First-principles data

r2SCAN+rVV10 run on AcNaPo2 (R-3m) finished: formation enthalpy = -1.40 eV atom⁻¹